DFT results

Within HISS, NbPd2Al in P4/mmm (at 2 GPa) is found to have a computed band gap Eg of 0.0 eV. monoclinic BeCdHgTe3 in Cm was studied in TM, where its computed Eg^dir equals 0.976 eV. orthorhombic Cd4HgS3Se2 in Imm2 was studied in r2SCAN, where its formation energy from the elements equals -0.7 eV atom⁻¹. WMoIrAl in Pmmm was studied in PBEsol, where its atomic volume equals 15 Å³/atom. Within HSE06, trigonal AgBr6GeTl in P312 is found to have an atomic volume of 34 Å³/atom. Within vdW-DF-cx, cubic CMgY3 in Pm-3m is found to have a formation energy from the elements of -0.3 eV atom⁻¹. Within r2SCAN, monoclinic Pb7Sn3 in C2/m ((001) biaxial strain, ε = +1%) is found to have an atomic volume of 30 Å³/atom. tetragonal NaRbSe2Zn in I-4m2 was studied in PBEsol, where its incompressibility equals 24 GPa. Within LDA, BaSrAsI in R3m (+0.8% biaxial strain in the (11-20) plane) is found to have a strain-induced change in total energy of 0.806 meV/atom and a ⟨σ∥⟩ (tension positive) of 0.461 GPa. Within PBEsol, tetragonal BiSb3Sc4Se4 in I4mm is found to have a vL (polycrystal) of 4.192 km s⁻¹, a polycrystalline shear wave velocity of 2.471 km s⁻¹ and a ΘD (elastic) of 284.5 K. cubic Al2Pd in Fm-3m was studied in HSE03, where its computed band gap Eg equals 0.0 eV. orthorhombic Nb2Pd in Fmmm was studied in PET-MAD-S 1.6 (machine-learned potential), where its lowest optical phonon frequency at Γ (imaginary shown as negative) equals 76.05 cm-1. Within HSEsol, tetragonal Ag3Ca2Sc in P4/mmm is found to have an electronic density of states near the Fermi level (within about 0.2 eV) of 0.515 states/eV per atom. monoclinic Mg3N4SnSr in Cm ((001) biaxial strain, ε = +1.5%) was studied in PBEsol, where its atomic volume equals 14 Å³/atom. hexagonal Ag2Au3In in P-6m2 was studied in HSE06, where its incompressibility equals 99 GPa. CuIr3 in Cmmm was studied in HSE06, where its lowest optical phonon frequency at Γ (imaginary shown as negative) equals 28.48 cm-1. Within PET-MAD-S 1.6 (machine-learned potential), monoclinic F5SrZn in C2/c (remark: without LO-TO splitting) is found to have a top zone-centre optical mode of 580 cm-1. Within DD-r²SCANH, γ-N5P3 (-3% strain applied along the [100] axis) is found to have a computed band gap Eg of 4.9 eV. Experiment gives N5P3 (amorphous) an optical gap of 5.1 eV (film, approximate value). Within PET-OMat-S (machine-learned potential), monoclinic BrCl3CsInRb2 in Pm (remark: doubtful: the cell and its end members may not have kept one structure) is found to have a mixing energy relative to CsRb2InBr4 and CsRb2InCl4 in the P2/m structure of 4.931 meV/atom. Within rMS-RPBEl, tetragonal CdMgS4Zn2 in I-42m is found to have an electron band mass of 0.21 mₑ. Within mBEEF, cubic AlCuNiZn in F-43m is found to have an electronic density of states near the Fermi level (within about 0.2 eV) of 0.314 states/eV per atom and a Fermi velocity averaged over the Fermi surface of 9.695 10⁵ m/s. AlB4N5 in I-4 (+3% biaxial strain in the (001) plane) was studied in TM, where its atomic volume equals 7 Å³/atom. Within PBEsol, trigonal CGaMnTa in P-3m1 is found to have a lowest optical phonon frequency at Γ (imaginary shown as negative) of 75.02 cm-1. SrZn2Cl2F4 in Cm was studied in r²SCAN+D4, where its atomic volume equals 17 Å³/atom. Within r2SCAN, tetragonal AlRh2W in P4/mmm is found to have an elastic stiffness constant C13 of 186.9 GPa, an elastic stiffness constant C33 of 388.3 GPa, an elastic stiffness constant C44 of 177.8 GPa, a ν_VRH of 0.261, a vL (polycrystal) of 6.108 km s⁻¹ and a polycrystalline shear wave velocity of 3.475 km s⁻¹. Within r²SCAN+D3(BJ)-ATM, Ca2ThTe3S in Amm2 is found to have a low-frequency dielectric constant of 12. Ta2PtGa3 in R-3m was studied in HISS, where its electronic density of states near the Fermi level (within about 0.2 eV) equals 0.262 states/eV per atom. orthorhombic PdY in Cmcm was studied in MS-B86bl (remark: doubtful), where its Fermi velocity averaged over the Fermi surface equals 4.543 10⁵ m/s. Within PBEsol, tetragonal CsRbSe in P4/nmm is found to have an elastic stiffness constant C33 of 32.27 GPa, an elastic stiffness constant C44 of 2.39 GPa, a ν_VRH of 0.335, a vL (polycrystal) of 2.162 km s⁻¹, a polycrystalline shear wave velocity of 1.077 km s⁻¹ and a ΘD (elastic) of 104.2 K. Within PBEsol, rhombohedral La2O6PbSn in R3 is found to have an elastic stiffness constant C13 of 75.50 GPa, an elastic stiffness constant C33 of 80.02 GPa, an elastic stiffness constant C44 of 39.37 GPa, a ν_VRH of 0.340, a vL (polycrystal) of 4.433 km s⁻¹ and a polycrystalline shear wave velocity of 2.181 km s⁻¹. orthorhombic BaGe3Pd in Fmm2 was studied in PBEsol, where its atomic volume equals 21 Å³/atom. cubic CrGaMn2 in Fm-3m was studied in PBEsol (remark: doubtful), where its ΘD (elastic) equals 499.0 K.